Computed values

GGA-PBEsol run on tantalum impurity at the CSL Σ5 (310)[001] symmetric tilt boundary in fcc iridium, 0.94 nm² per solute atom (remark: only its sign in r2SCAN was checked against measurements) finished: Rice-Wang change in the work of separation per solute atom (negative if embrittling) (solute at its most stable site on either fracture surface) = 0.04 eV
HSE run on substitutional Zn on an Hf site near the amorphous HfO2/amorphous InGaZnO4 interface, 0.5 Å deep in the a-HfO2 layer measured from interface 2, bonded to 8 O (remark: one site in one model; includes a wider rearrangement of the stack; involves a charge at which the stack's own anions bond to each other; not converged with the cell's size; this method missed its lab check; includes rebonding) finished: mass-weighted displacement ΔQ between the charge states (+2/0) = 28.7 amu^½ Å
ωB97M-V//r2SCAN+rVV10 run on hydroxylated α-quartz SiO2(0001) with 9.7 geminal silanols per nm², etch step (*O)2SiF(OH) + HF(g) + NH3(g) → (*O)SiF2(OH) + *OH + NH3(g) (HF breaking the Si-O back bond, with NH3 as the proton's relay), surface area of 1.44 nm² per cell (remark: not checked against measurements; a proton is already shared or passed in the adsorbed state) finished: co-adsorption energy of both molecules before reaction (negative if bound) = -1.18 eV
r²SCAN run on α-Al2O3 in R-3c, Cl on O's site next to La on Al's site, charge +1, atom: O with 4 Al at 1.89 to 2.13 Å and 1 La at 2.68 Å, 2.7 Å from the defect finished: Bader charge of O (ground state) = -1.66 e, change in the Bader charge of O (from the perfect crystal) = 0.01 e
r2SCAN + one-dimensional multiphonon theory with HSE06 coupling run on wurtzite ZnO, H-Cu pair (H_i–Cu_Zn), total magnetic moment 1 μB for q = +1 and 0 μB for q = 0 (remark: other routes probably dominate; depends on where the coupling is taken; such values missed their lab check badly, and real capture can be far faster) finished: direct multiphonon capture cross-section at 300 K (hole capture at charge 0) = 8.4e-17 cm²
PBE0-D3(BJ)/SMD//B3LYP-D4 run on acid hydrolysis of the Al–Sb bond in the AlSb cluster model AlCl2(H2O)-SbH2 by aqueous H3O⁺, 3 more waters included explicitly, 1 mol dm⁻³ etchant, proceeds by hydrolysis (remark: this method missed its lab check; includes the metal's uptake of water; the metal may hold too few waters) finished: Gibbs energy of the reactant complex relative to the separated reactants (25 °C) = 15.2 kJ/mol, Gibbs energy of the transition state relative to the separated reactants (Al-Sb breaks and H transfer, 25 °C) = 44.7 kJ/mol, Gibbs energy of the product complex relative to the separated reactants (25 °C) = -67.5 kJ/mol
r2SCAN+rVV10 on rev-vdW-DF2 geometries run on pristine Nb(110), ordered monolayer of the amine C4H11N (R-NH2 → RNH2*, R = butyl) (remark: not checked against measurements; a small difference, which magnifies errors) finished: reaction energy per added molecule (on going from 3.72 to 4.34 per nm², negative if favourable) = -1.1 eV, reaction energy per added molecule (on going from 4.34 to 5.21 per nm², negative if favourable) = -0.5 eV
rev-vdW-DF2 run on isolated In adatom on clean Ta-terminated θ-TaN(0001) (remark: the same calculation in r2SCAN+rVV10 missed its lab check on metal adatoms) finished: adsorption energy from the free atom (negative if bound) = -3.081 eV